DFT (PBEsol) run on SnSrSe2 (Cm, monoclinic) (remark: without LO-TO splitting) finished: ω_max(Γ) = 167 1/cm
DFT (r2SCAN) run on SnCu6O8 (Fm-3m, cubic), 3 GPa finished: cell parameter a = 9.093 Å, mass per unit volume = 5.547 g/cm^3, average nearest-neighbor distance = 1.923 Å, smallest first-neighbour distance of tin = 2.208 Å, longest Sn bond length in the first coordination shell = 2.208 Å, dilatation ΔV/V = -1.865 %
hybrid DFT (HSE06) run on Sn2CdPbTe4 (P2/m, monoclinic) finished: cell volume per atom = 31.6 Å^3/atom
r2SCAN+D4 run on Cu2CaO2 (I41/amd, tetragonal) finished: hole effective mass (harmonic mean over directions) = 0.620 m₀
GAM run on CuBiO2 (R-3m, rhombohedral) (remark: without LO-TO splitting) finished: ω_max(Γ) = 561 1/cm
DFT (r2SCAN) run on V2Co4PtGeSi4 (I4mm) finished: cell volume per atom = 11.7 Å^3/atom
DFT (r2SCAN) run on InGa4P4Sb (Cm) finished: mean distance d_avg of the 4 nearest atoms from the P site = 2.425 Å
DFT (r2SCAN) run on In3Al3P5Sb (P3m1) finished: R(589 nm) = 30.59 %, n(589 nm) = 3.462, Im(ñ) at 589 nm = 0.205, n(193 nm) = 1.351, Im(ñ) at 193 nm = 2.660
B1WC run on chalcopyrite copper indium ditelluride finished: theoretical band gap = 0.89 eV; vs measured: band gap 0.95 eV (chalcopyrite, 298 K)
DFT (PBEsol) run on Ga4NbSe8 (C2/m) finished: cell volume per atom = 23.9 Å^3/atom
PET-OMAD-S (machine-learned potential) run on V5Se4 (I4/m), +3% uniaxial strain along [100] finished: cell volume per atom = 15.5 Å^3/atom
DFT (r2SCAN) run on ordered Mg0.5Zn0.5O (P3m1, trigonal) finished: cell volume per atom = 11.8 Å^3/atom
DFT (PBEsol) run on NiLaO6Br (P312, trigonal), parallel spin configuration finished: cell volume per atom = 12.5 Å^3/atom
RPA@r2SCAN run on Ga4N3P (Cm, monoclinic) finished: ΔH_f = -0.38 eV/atom
DFT (r2SCAN) run on AgZrHf (I4mm, tetragonal) finished: ΔH_f = -0.11 eV/atom
rVV10 run on Pt2SnHfS8 (P2/m, monoclinic), ε_biax = +2% in the (001) plane, all other strains zero finished: D(E) averaged from about 0.4 eV below to about 0.4 eV above E_F = 0.214 states/eV per atom, energy difference ΔE with respect to the unstrained lattice = 9.747 meV atom⁻¹, mean biaxial stress (tension positive) = 3.562 GPa